A slab cut parallel to the (101) plane of iron cobalt silicide Fe4CoSi (≈11-Å-thick layer with the outermost Fe substituted by Os, indices in the ordered crystal's lattice basis) was studied in HSE06 (remark: doubtful), where its work function equals 4.86 eV.

Within r²SCAN, a (010) slab of monoclinic iridium palladium silicide IrPdSi2 (space group P2_1/m) (5.3 Å thick film) is found to have a work function of 4.92 eV.

Within HSE06, a (010) slab of orthorhombic Mg-Ag-In compound Mg8Ag2In (space group Imm2) (14.2 Å thick film) is found to have a work function of 3.62 eV.

A (100) slab of tetragonal NbCs2Cl4I2 (space group I4/mmm) (11.6 Å thick film) was studied in optB88-vdW (remark: doubtful), where its work function equals 4.49 eV.

Within r²SCAN, a (100) slab of orthorhombic Ba3SiCl2 (space group Immm) (11.7 Å thick film) is found to have a work function of 2.19 eV.

A (100) slab of tetragonal Mn-Pd compound MnPd8 (space group I4/mmm) (8.2 Å thick film) was studied in PBEsol, where its work function equals 4.82 eV.

A (010) slab of monoclinic barium lanthanum oxide Ba3LaO4 (space group C2/m) (5.7 Å thick film) was studied in HSE06, where its work function equals 2.34 eV.

A (101) slab of tetragonal Zr-Ti-Pd compound ZrTiPd (space group P4/mmm) (12.2 Å thick film) was studied in LDA, where its work function equals 3.50 eV.

Within PBEsol, the (110) surface of Ga2I3 (space group P21/c) (10.2 Å film) (remark: doubtful: a missing or small moment may come from starting with too little spin, or none) is found to have a work function of 4.93 eV.

A (010) slab of monoclinic lanthanum silver silicide La2AgSi (space group P2_1/m) (4.4 Å thick film) was studied in r²SCAN, where its work function equals 2.57 eV.

A (0001) slab of rhombohedral Co-Pd compound CoPd (space group R-3m) (8.4 Å thick film) was studied in GAM, where its work function equals 4.73 eV.

A (10-10) slab of hexagonal Sc-Ti-Ir compound ScTiIr (space group P-62m) (3.8 Å thick film) was studied in HSE06, where its work function equals 2.95 eV.

A slab cut parallel to the (0001) plane of cobalt aluminum germanide Co2AlGe2 (≈9-Å-thick layer with the outermost Ge substituted by Si, indices in the ordered crystal's lattice basis) was studied in HSE06 (remark: doubtful), where its work function equals 5.13 eV.

Within r²SCAN, a (110) slab of rocksalt indium arsenide (space group Fm-3m) (16.0 Å thick film) is found to have a work function of 4.74 eV. As measured, InAs (F-43m) has a work function of 4.9 eV (single crystal, (110) face, cleaved facet).

A (11-20) slab of hexagonal hafnium nitride Hf3N (space group P6_322) (5.5 Å thick film) was studied in optPBE-vdW, where its work function equals 3.66 eV.

Within PBEsol, a slab cut parallel to the (100) plane of Hf-Au-Ga compound HfAu4Ga (~7 Å slab cut parallel to {110} of the tetragonal parent structure, with Ag occupying the outermost Au sites) is found to have a work function of 4.67 eV.